Simulation summary

When O_F in CsScHgF₆ (space group P312, trigonal) (5.56% O) is calculated with GGA-PBEsol, the total spin moment ms of the cell is 1 μB and the largest on-site spin moment is 0.721 μB.

When V_Ca⁰ in CaCoAsO₄F (space group C2/c, monoclinic) (32-atom cell) is calculated with r²SCAN, the total spin moment ms of the cell is 14 μB and the largest on-site spin moment is 2.915 μB.

We ran PBEsol+DMFT on Co₂PdNiTe₆ (space group R3, rhombohedral) and found that its max. long-lived d moment (PM state) is 0.216 μB and its largest instantaneous d-electron local moment is 1.372 μB.

We ran HSE on corundum-type indium(III) sulfide and found that its calculated widest DOS gap near the Fermi level EF is 1.453 eV and its calculated gap between the highest occupied and lowest unoccupied levels is 1.453 eV. In experiments on In2S3 (β, I41/amd), the band gap is 2.1 eV (indirect).

We ran GGA-PBEsol on V_Al⁰ (site 1 of 6) in WAl₃ (space group C2/m, monoclinic) (32-atom cell, W-rich) and found that its E_f is 2.25 eV.

We ran HSE on V_Ni⁰ in Ni₃Ge (space group P6₃/mmc, hexagonal) (24-atom cell, Ni-rich) (remark: doubtful: it includes the strain energy of another functional's geometry) and found that its E_f is 0.89 eV.

We ran r²SCAN on Ge_Si in CrB-type yttrium monosilicide (1 in 16) and found that its a is 4.289 angstrom, its unit-cell edge length b is 10.57 angstrom, its unit cell dimension c is 3.846 angstrom, its average distance from the dopant site to its 2 nearest neighbors is 2.571 angstrom and its relative variation of the volume per atom is 0.285 %.

When Ge_Ga (next to 1 In and 3 Se) in In₄Ga₂TeSe₅ (space group P3m1, trigonal) (1 in 6) is calculated with r²SCAN (remark: doubtful: the moment doesn't fit the electron count, so bands are partly filled on this k-mesh), the total spin moment ms of the cell is 0.877 μB and the largest on-site spin moment is 0.147 μB.

We ran HSE on the Li₄SrAs₂(11-20) surface (space group R-3m, rhombohedral) (8.7 Å film) and found that its calculated electronic band gap is 1.70 eV.

When CsRbH2Br4 (space group I422) is calculated with vdW-DF-cx, the C44 is 3.20 GPa, the highest Gamma-point phonon wavenumber of the calculated cell is 1075 1/cm, the Poisson's ratio from the Hill-averaged bulk and shear moduli is 0.330, the isotropic aggregate VP is 2.319 km s⁻¹, the polycrystalline shear wave velocity is 1.167 km s⁻¹ and the ΘD (elastic) is 122.9 K.

We ran TPSS on RbAlS2 (space group C2/c) and found that its onset energy of strong light absorption (abs. coeff. 10/μm) is 4.706 eV, its R(589 nm) is 10.91 %, its RI at 589 nm is 1.986, its extinction coefficient at 589 nm is 0.000, its RI at 193 nm is 2.453 and its extinction coefficient at 193 nm is 1.176.

We ran r2SCAN+SOC on V_Zr⁰ (14-fold site) in Zr₃IrN (space group Cmcm, orthorhombic) (30-atom cell, from the pure elements) and found that its E_f is 4.20 eV.

When the Cu₂ZrTe₃(001) surface (space group C2/m, monoclinic) (14.3 Å film) is calculated with GGA-PBEsol, the density of electronic states g(E) within roughly 0.2 eV on either side of the Fermi level is 0.103 states/eV per atom.

When a thin (10-10)-oriented layer of Mg₃Y₂Au₄ (about 8 Å thick (on the ordered crystal's own axes)) is calculated with GGA-PBEsol, the a is 4.726 angstrom, the unit-cell edge length b is 9.495 angstrom, the mean NN distance is 2.755 angstrom and the geometric thickness (center to center of the outermost atoms) is 6.586 angstrom.

We ran HSE on the (11-20) surface of SrAl (space group R-3m) (4.5 Å film) and found that its calculated electronic band gap is 0.00 eV.

We ran rev-vdW-DF2 on Nb_Ta (next to 3 S and 3 Se) in Hf₂Ta₂SSe₇ (space group P3m1, trigonal) (1 in 6) (remark: doubtful: it includes the strain energy of another functional's geometry) and found that its ΔE_sub is -0.03 eV.